Calculated properties

Task: estimate the DD-PBE0 on HSE06 geometries result for B on C's site next to S on C's site in C [Fd-3m] (charge 0, spin 1/2, about Cs symmetry, nucleus: S with 3 C at 1.70 to 1.76 Å and 1 B at 1.72 Å, part of the defect and with the most spin) (remark: the isotropic part lacks core polarization).
Answer: ³³S hfcc a_iso 74.8 MHz and b(³³S) [A∥ = a + 2b] 27.5 MHz

Q: What does DD-PBE0 on HSE06 geometries give for a complex of S at a substitutional site and Ni in an interstitial position in Si (elemental silicon) (charge +1, spin 1/2, about C1 symmetry, nucleus: S with 1 Ni at 2.22 Å and 3 Si at 2.29 to 2.49 Å, part of the defect, 2.22 Å from the atom with the most spin) (remark: the isotropic part lacks core polarization)?
A: The ³³S hfcc a_iso is 178 MHz and the b(³³S) [A∥ = a + 2b] is 3.07 MHz.

Q: What does PBEsol on HSE06 geometries give for Cu on Zn's site next to S on O's site in wurtzite ZnO [P63mc] (charge +2, spin 1/2, about C1 symmetry, nucleus: S with 1 O at 1.65 Å, 1 Cu at 2.18 Å and 2 Zn at 2.38 to 2.41 Å, part of the defect, 2.18 Å from the atom with the most spin) (remark: the isotropic part lacks core polarization)?
A: The ³³S hfcc a_iso is 31.4 MHz and the b(³³S) [A∥ = a + 2b] is 25.4 MHz.

Q: What does DFT-HSE06 give for a complex of C-site S and N in an interstitial position in 4H-carborundum [P6_3mc] (4H polytype, charge 0, spin 1/2, on the hexagonal site of C, about C1 symmetry, nucleus: S with 1 N at 1.59 Å and 3 Si at 2.07 to 2.37 Å, part of the defect, 2.14 Å from the atom with the most spin) (remark: this charge is never the stable one; the isotropic part lacks core polarization)?
A: The ³³S hfcc a_iso is 34.5 MHz and the b(³³S) [A∥ = a + 2b] is 2.14 MHz.

Task: estimate the r2SCAN on HSE06 geometries result for a complex of N-site S and Al-site Zr in AlN (aluminium nitride) (charge -1, spin 1/2, about C1 symmetry, nucleus: S with 3 Al at 2.18 to 2.19 Å and 1 Zr at 2.42 Å, part of the defect, 2.42 Å from the atom with the most spin) (remark: the ground state is unsure; the isotropic part lacks core polarization).
Answer: ³³S hfcc a_iso -10.1 MHz and b(³³S) [A∥ = a + 2b] -0.29 MHz